## ScCu2N2I in P-6m2, (11-20) surface plane, t_film = 6.5 Å
r2SCAN results
average nearest-neighbour interatomic distance: 2.074 Å
film thickness t from the outermost nuclear positions: 6.640 Å
separation of the closest pair of atoms: 1.908 Å

## Mn2NiAu in P4/mmm, (110) surface, 4.2 Å film
PBE results
average nearest-neighbour interatomic distance: 2.514 Å
film thickness t from the outermost nuclear positions: 2.143 Å
separation of the closest pair of atoms: 2.420 Å

## Ti2IrNiGe2 in Pmn2_1, (100) surface plane, t_film = 7.7 Å
PBE results
average nearest-neighbour interatomic distance: 2.445 Å
film thickness t from the outermost nuclear positions: 6.815 Å
separation of the closest pair of atoms: 2.327 Å

## CsCl, (110) slab, about 14 Å thick, with fluorine in place of the outermost chlorine
PBEsol results
average nearest-neighbour interatomic distance: 3.225 Å
out-of-plane distance between the outermost atoms: 10.94 Å
substituent–host NN distance in the slab: 3.002 Å

## Ti, (0001) slab, about 12 Å thick, with tantalum in place of the outermost titanium
PBEsol results
average nearest-neighbour interatomic distance: 2.853 Å
out-of-plane distance between the outermost atoms: 9.285 Å
substituent–host NN distance in the slab: 2.848 Å

## Pb3SSeTe in P3m1, (11-20) surface plane, t_film = 4.3 Å
PBEsol results
average nearest-neighbour interatomic distance: 2.787 Å
film thickness t from the outermost nuclear positions: 2.392 Å
separation of the closest pair of atoms: 2.692 Å

## C14 Laves phase Mg2Cu3Si, (10-10) surface plane, t_film = 8.6 Å
r2SCAN results
average nearest-neighbour interatomic distance: 2.520 Å
film thickness t from the outermost nuclear positions: 7.211 Å
separation of the closest pair of atoms: 2.345 Å

## α-cristobalite SiO2 in P4_12_12, (100) surface plane, t_film = 10.2 Å
PBE results
average nearest-neighbour interatomic distance: 1.596 Å
film thickness t from the outermost nuclear positions: 9.517 Å
separation of the closest pair of atoms: 1.539 Å

## CuTe2I in P2_1/c, (100) surface plane, t_film = 7.9 Å
PBEsol results
average nearest-neighbour interatomic distance: 2.525 Å
film thickness t from the outermost nuclear positions: 5.676 Å
separation of the closest pair of atoms: 2.481 Å

## rhombohedral BiAlO3, (11-20) surface plane, t_film = 8.1 Å
PBE results
average nearest-neighbour interatomic distance: 1.925 Å
film thickness t from the outermost nuclear positions: 7.915 Å
separation of the closest pair of atoms: 1.794 Å

## WSnS2Te2 in Imm2, (110) surface plane, t_film = 5.4 Å
PBEsol results
average nearest-neighbour interatomic distance: 2.491 Å
film thickness t from the outermost nuclear positions: 5.452 Å
separation of the closest pair of atoms: 2.241 Å

## TiSnO4 in Pmn2_1, (100) surface plane, t_film = 7.7 Å
PBEsol results
average nearest-neighbour interatomic distance: 1.911 Å
film thickness t from the outermost nuclear positions: 6.707 Å
separation of the closest pair of atoms: 1.785 Å